Calculated properties

[r2SCAN+rVV10] freestanding ZrO₂ membrane with (001) faces and 2 cation layers, derived from the polar oIII polymorph (Pca2_1), [001] polar axis, 1×2 in-plane cell, O²⁻ excess on the positive side and deficit on the negative side of 1 each per 53 Å² cell, sides defined by the as-cut polarization (remark: not checked against measurements; the film left that phase as it relaxed, and what it became depends on the search): excess normal force per unit width per face along the 5.06 Å cell edge (positive in tension) = -0.50 N/m, half the slab's total excess 2D stress perpendicular to the 5.06 Å lattice vector (tensile positive) = 0.74 N/m, excess shear stress abs(σ12) per slab surface (axis 1 along the 5.06 Å lattice vector) = 0.01 N/m